With GGA-PBEsol, we obtain for tetragonal Sr2TiZrO6 in No. 123 (remark: doubtful) a hole effective mass (harmonic mean over directions) of 1.276 m0. With GGA-PBE, we obtain for BaCeNCl3 in Ima2 (+1.2% biaxial strain in the (001) plane) (remark: doubtful) a hole effective mass (harmonic mean over directions) of 3.161 m0. Calculations on triclinic ScInSiGeO7 in No. 1 with GGA-PBE yield a hole effective mass (harmonic mean over directions) of 2.159 m0. With GGA-PBE, we obtain for rhombohedral GaAlO3 in No. 161 ((0001) in-plane biaxial strain of +0.5%) a hole effective mass (harmonic mean over directions) of 1.560 m0. With rev-vdW-DF2, we obtain for Ga4Se3S in P3m1 (+3.6% shear strain between [11-20] and [0001]) a hole effective mass (harmonic mean over directions) of 0.238 m0, a strain energy per atom of 0.860 meV/atom and a shear stress τ of 0.318 GPa. Calculations on orthorhombic LuAlO3 (LuAP) in No. 74 (applied [100]–[010] shear of +3%) with r²SCAN yield a hole effective mass (harmonic mean over directions) of 1.041 m0, a strain energy per atom of 2.663 meV/atom and a shear stress τ of 2.906 GPa. With GGA-PBEsol, we obtain for cubic K2NiF6 (potassium hexafluoronickelate(IV)) in No. 225 (remark: doubtful) a hole effective mass (harmonic mean over directions) of 6.957 m0. Calculations on tetragonal HfZrSi2O8 in No. 119 ((001) in-plane biaxial strain of +0.8%) with GGA-PBE yield a hole effective mass (harmonic mean over directions) of 2.229 m0, a strain energy per atom of 1.480 meV/atom and a mean in-plane stress (negative in compression) of 2.685 GPa. Calculations on tetragonal NaLaSn2O6 in No. 123 with LAK (remark: doubtful) yield a hole effective mass (harmonic mean over directions) of 2.116 m0. Calculations on trigonal Zn6S3Te2Se in No. 157 with revPBE+D3 yield a hole effective mass (harmonic mean over directions) of 0.328 m0. Calculations on rhombohedral Sc2GaAlO6 in No. 146 with r²SCAN (remark: doubtful) yield a hole effective mass (harmonic mean over directions) of 1.970 m0. With GGA-PBEsol, we obtain for monoclinic Lu2TaNbO8 in No. 3 a hole effective mass (harmonic mean over directions) of 1.724 m0.